Crystal  Symmetry  System  Theory  Remark  Result
trigonal Sr$_3$Al$_3$Ge$_2$NbO$_{14}$  P321  -  DD-PBE0  -  median of the optical transition energies 13.10 eV
tetragonal TaCo$_5$Al$_4$  P4/mmm  (101) face, 8.2 Å film  optB86b-vdW  doubtful: it includes the strain energy of another functional's geometry  γ$_{surf}$ 3.18 J/m^2